Calculated properties

| Crystal | Symmetry | Method | Bulk elastic modulus [GPa] |
|---|---|---|---|
| PtNb3Ta2 | #65 | r2SCAN | 208 |
| Ga2Ni3IrCo2 | #115 | LDA | 240 |
| PdNi2Sn | P4/mmm | PET-OMat-S (machine-learned potential) | 158 |
| Ni3Co3FeMn | #65 | PBEsol | 188 |